crystal	system	method	remark	lowest principal value of the static dielectric constant κ	middle eigenvalue of ε_static	static relative permittivity ε_r (maximum principal value)
CaTiO3-based perovskite alloy with 1 Y on the Ti sublattice and 1 F on the O sublattice per 8 formula units	lowest-energy configuration found, zero stress, space group P1, pseudocubic axes a ≤ b ≤ c, single-domain response at 0 K and constant strain	DFT (PBEsol)	the same calculation in r2SCAN+rVV10 missed its lab check; the cell is polar, so this may be a frozen ferroelectric's response; r2SCAN+rVV10 overestimates undoped CaTiO3's permittivity	67.9	85.9	88.7